Simulation summary

| formula | case | theory | In-As bond distance (bond to the leaving group) [angstrom] | imaginary frequency magnitude [cm-1] |
|---|---|---|---|---|
| In(OH)2(H2O)-AsH2 InAs cluster at the second transition state of aqueous H2O2 oxidation of its In-As bond | 2 further explicit waters, etchant at 1 mol/L, multistep oxidation; at this point: As-O forms, In-As breaks, O-O breaks and H transfer | B3LYP-D4/C-PCM | 2.801 | 558 |